Simulation summary

Calculations on MgAl2SbSe4 (space group P-3m1) with r²SCAN+rVV10 yield a density ρ of 4.20 g/cm³ and a cohesive energy E_c of 3.83 eV per atom.
With r²SCAN+rVV10, we obtain for CsSr2Cl5 (space group P4/mmm) a density ρ of 2.33 g/cm³, an energy above the convex hull of competing phases of 182 meV per atom and a cohesive energy E_c of 4.03 eV per atom.
Calculations on Mg2Hf8Re3Rh7 (space group R3m) with PBE yield a density ρ of 13.42 g/cm³, an energy above the convex hull of competing phases of 19 meV per atom, a cohesive energy E_c of 6.60 eV per atom and a N(E_F) of 0.32 per eV per atom.
With r²SCAN+D4, we obtain for As2O2Cl6 (space group C2/m) a density ρ of 2.50 g/cm³ and an energy above the convex hull of competing phases of 18 meV per atom.
With PBE, we obtain for Ge5B2O7Te6 (space group C2) a density ρ of 2.69 g/cm³, an energy above the convex hull of competing phases of 69 meV per atom and a cohesive energy E_c of 4.40 eV per atom.
Calculations on KBH4 (space group Pm-3n) with r2SCAN yield a density ρ of 0.86 g/cm³, an energy above the convex hull of competing phases of 26 meV per atom and a cohesive energy E_c of 3.16 eV per atom. Experimentally, KBH4 (Fm-3m) has a density of 1.18 g/cm³.
With r²SCAN+rVV10, we obtain for ZrBr2 (space group R3m) a density ρ of 5.59 g/cm³, an energy above the convex hull of competing phases of -64 meV per atom and a cohesive energy E_c of 4.50 eV per atom. Experimentally, ZrBr2 (phase not stated) has a density of 5 g/cm³.
Calculations on ZrTiAsTe (space group P3m1) with r2SCAN yield a density ρ of 6.64 g/cm³, an energy above the convex hull of competing phases of 123 meV per atom, a cohesive energy E_c of 4.85 eV per atom and a N(E_F) of 0.45 per eV per atom.
With PBE, we obtain for Ce2Ir6Zn11 (space group R-3m) a density ρ of 11.57 g/cm³, an energy above the convex hull of competing phases of 6 meV per atom, a cohesive energy E_c of 3.78 eV per atom and a N(E_F) of 0.74 per eV per atom.
With PBE, we obtain for RbCa2Ta3O10 (space group P4/mmm) a density ρ of 6.08 g/cm³, an energy above the convex hull of competing phases of 26 meV per atom and a cohesive energy E_c of 6.64 eV per atom.
With r²SCAN+rVV10, we obtain for Fr2GeTe5 (space group I4/mcm) (ISPIN = 1) a density ρ of 5.95 g/cm³.
Calculations on copper metasilicate (CuSiO3) (space group Pmma) with vdW-DF3-opt2 yield a density ρ of 3.99 g/cm³ and an energy above the convex hull of competing phases of 83 meV per atom.